Calculated properties

When C<sub>16</sub>H<sub>11</sub>ClO [P1, triclinic] ((001)-plane biaxial strain: +1%, cell clamped out of plane) is calculated with HSE06+D3(BJ) (remark: doubtful), the m<sub>e</sub>* is 5.70 m₀.
When Cu<sub>2</sub>InAlSe<sub>4</sub> [Ama2, orthorhombic] is calculated with WC (remark: doubtful: it includes the strain energy of another functional's geometry), the formation energy from the elements is -0.4 eV/atom.
When rhombohedral BiAlO<sub>3</sub> is calculated with r2SCAN+rVV10, the atomic volume is 11 Å^3/atom.
When HfTa4Fe [C2/m] is calculated with HSE06, the magnetization M is 0.2 μB/atom.
We ran PBEsol+DMFT on FeRh<sub>2</sub>S<sub>4</sub> [P-1, triclinic] (uniaxial strain ε = +1% along [001]) and found that its calculated bandgap is 0.0 eV.
We ran rVV10 on CBrAs [R3m, rhombohedral] and found that its directional harmonic mean hole mass ⟨1/m<sub>h</sub>*⟩⁻¹ is 0.905 m₀, its elastic stiffness c11 is 13.78 GPa, its elastic stiffness c12 is 8.15 GPa, its elastic stiffness c13 is 0.77 GPa and its elastic stiffness c33 is 41.76 GPa.
When MoNbS<sub>4</sub> [Pmmn, orthorhombic] is calculated with HSE06+D3(BJ), the calculated bandgap is 0.0 eV.
When Rb<sub>4</sub>HfTe<sub>4</sub> [I-42m, tetragonal] is calculated with r²SCAN, the atomic volume is 59 Å^3/atom.